Calculated properties

1. orthorhombic Al4PtCoRu2 in Cmmm: LDA electronic density of states near the Fermi level (within about 0.2 eV) 0.415 states/eV per atom, maximum local spin moment 0.000 μB
2. beta-Mg3As2: PBEsol bulk modulus K 57 GPa
3. TaWS2Se2 in P3m1, -1.5% biaxial strain in the (0001) plane: PBE+D3(BJ) electronic density of states near the Fermi level (within about 0.2 eV) 0.437 states/eV per atom, total energy per atom referenced to zero strain 7.378 meV per atom, avg. in-plane stress (+ = tension) -3.955 GPa
4. hexagonal Al3Ir in P-6m2: PBE (remark: doubtful) avg. Fermi velocity v_F 5.635 10⁵ m/s
5. trigonal Sn2TiS6 in P-3m1, (0001) in-plane biaxial strain of +1.6%: PBE+D3(BJ) ε_zz (z normal to the (0001) plane) -1.183 %
6. 4H-GeC, (0001) in-plane biaxial strain of -2%: GFN1-xTB (tight binding) calculated VBM–CBM gap 3.20 eV
7. orthorhombic ReMo2TaS8 in Pmm2: r2SCAN+D3(BJ) average volume per atom 18.1 Å3/atom
8. zinc-blende InSb in F-43m, -1% uniaxial strain along [110]: PBE total energy per atom referenced to zero strain 0.534 meV per atom, applied uniaxial stress (σ > 0 for tension) -0.497 GPa
9. trigonal MoWSSe3 in P3m1: HSE06@PBE calculated lowest direct band-gap energy E_dir 2.050 eV
10. GaInSeTe, nanosheet: PBEsol (remark: doubtful) conduction band minimum below the vacuum level 3.69 eV
11. NiCu in Pm-3m, on the lattice of NiAl: PBE net spin moment 0.11 Bohr magnetons per atom
12. trigonal ZnCdSrAs2 in P3m1: HSE06 calculated lowest direct band-gap energy E_dir 0.961 eV
13. FeSe, sheet, -0.8% biaxial strain in its plane: PET-OMat-S (machine-learned potential) (remark: without LO-TO splitting) maximum zone-center phonon frequency (no LO-TO splitting) 322 cm⁻¹
14. TiSSe, nanosheet: rSCAN (remark: doubtful) electron work function 5.53 eV
15. monoclinic AsGaAl2N4 in Pm: PBEsol calculated lowest direct band-gap energy E_dir 1.193 eV
16. TaTe2, nanosheet, in-plane strain: +3%, biaxial: CHGNet 0.3.0 (machine-learned potential) total energy per atom referenced to zero strain 3.518 meV per atom, mean normal membrane stress (tension positive) 0.397 N/m
17. orthorhombic Sn2TiZr in Pmn2_1, (010) in-plane biaxial strain of -2.25%: PBEsol total energy per atom referenced to zero strain 7.627 meV per atom, avg. in-plane stress (+ = tension) -2.495 GPa
18. PtNi in R-3m, on the lattice of PtCu: PBE net spin moment 0.52 Bohr magnetons per atom; vs experiment: unstrained PtNi (disordered, Fm-3m): saturation moment per atom 0.25 μB (disordered, vibrating sample magnetometer)
19. orthorhombic Co2BeO3 in Imm2, (001) in-plane biaxial strain of -2%: PBE maximum local spin moment 2.208 μB, total energy per atom referenced to zero strain 3.668 meV per atom, avg. in-plane stress (+ = tension) -2.782 GPa
20. Bi2PbSe4, nanosheet, in-plane uniaxial ε = +3%, ⊥ shortest lattice translation: r2SCAN CBM effective mass 0.13 m_e
21. orthorhombic SnCd2GeAs4 in Aem2: PET-OMat-S (machine-learned potential) heat of formation -0.07 eV atom⁻¹
22. wurtzite AlAs, (0001) in-plane biaxial strain of -1.5%: GW (G0W0@LDA) calculated lowest direct band-gap energy E_dir 2.597 eV; vs experiment: unstrained AlAs (F-43m): smallest direct gap 3.02 eV (298 K, at zone centre)
23. monoclinic MoZrTiSi6 in P2: PET-MAD-S 1.6 (machine-learned potential) average volume per atom 14.5 Å3/atom
24. monoclinic Ge3Si13 in Cm: GFN1-xTB (tight binding) orientationally averaged effective hole mass (harmonic average) 0.255 m_e